DFT results

compound, system, theory, remark, C_Q (e²qQ/h) of ⁶⁷Zn [MHz], EFG asymmetry parameter η
a-InGaZnO4 model prepared by cooling at 270 K/ps, "Zn atom (bonded to 4 O; 3.92 Å from the defect) at an O vacancy (charge +2; the missing O was bonded to 2 In and 2 Zn; nearest metals In at 2.2 Å, In at 2.4 Å, Zn at 2.7 Å, Zn at 2.9 Å and Zn at 3.1 Å)", r2SCAN, such values missed their lab check; a learned potential made the glass, 30.2, 0.48